First-principles data

We ran DFT (r2SCAN) on 10H-zinc monosulfide and found that its lattice thermal conductivity in its best direction at 300 K by the Boltzmann equation in r2SCAN is 30.19 W/(m K).
When calcite-type GaBO3 (R-3c) is calculated with DFT (r2SCAN), the lattice thermal conductivity in its best direction at 300 K by the Boltzmann equation in r2SCAN is 17.53 W/(m K).
We ran DFT (r2SCAN) on monoclinic Zn2HgSe3 (#9) (temperature: 300) and found that its lattice thermal conductivity in its best direction at 300 K by the Boltzmann equation in r2SCAN is 1.81 W/(m K), its mean lattice thermal conductivity with one isotope of each element at 300 K by the Boltzmann equation in r2SCAN is 1.62 W/(m K), its share of the heat-carrying phonons' scattering that is by four-phonon collisions at 300 K by the Boltzmann equation in r2SCAN is 23.2 %, its free path beyond which half of the heat is carried at 300 K by the Boltzmann equation in r2SCAN is 61.4 nm, its lattice thermal conductivity along a at 300 K by the Boltzmann equation in r2SCAN is 1.65 W/(m K) and its lattice thermal conductivity along b at 300 K by the Boltzmann equation in r2SCAN is 1.37 W/(m K).
When chalcopyrite zinc silicon diarsenide is calculated with DFT (r2SCAN), the lattice thermal conductivity in its best direction at 300 K by the Boltzmann equation in r2SCAN is 22.56 W/(m K) and the rise in the lattice thermal conductivity in r2SCAN at 300 K with one isotope of each element is 4.0 %.
When YInO3 (P63cm) is calculated with DFT (r2SCAN), the lattice thermal conductivity in its best direction at 300 K by the Boltzmann equation in r2SCAN is 13.32 W/(m K) and the rise in the lattice thermal conductivity in r2SCAN at 300 K with one isotope of each element is 0.89 %.
When orthorhombic ordered Hg0.25Zn0.75Te (#31) is calculated with DFT (r2SCAN), the lattice thermal conductivity in its best direction at 300 K by the Boltzmann equation in r2SCAN is 2.95 W/(m K) and the rise in the lattice thermal conductivity in r2SCAN at 300 K with one isotope of each element is 1.2 %.
We ran DFT (r2SCAN) on In2Si2O7 (C2/m) and found that its lattice thermal conductivity in its best direction at 300 K by the Boltzmann equation in r2SCAN is 10.85 W/(m K).
When orthorhombic ScLiSiO4 (#62) is calculated with DFT (r2SCAN), the lattice thermal conductivity in its best direction at 300 K by the Boltzmann equation in r2SCAN is 5.47 W/(m K).